DFT results

FeCo3Ni2 in #156
functional: EAM (force field)
arithmetic mean of the Voigt and Reuss shear moduli: 60.82 GPa
Young's modulus E in the Hill approximation: 162.4 GPa
C11: 256.4 GPa
C12: 151.9 GPa
C13: 91.08 GPa
C33: 296.5 GPa

β-trisilicon tetranitride, +3.6% biaxial strain in the (0001) plane, other dimensions held
functional: HSE06@PBE
computed minimum direct energy gap: 5.531 eV
measured: unstrained Si3N4 (c (cubic), Fd-3m): band gap = 4.8 eV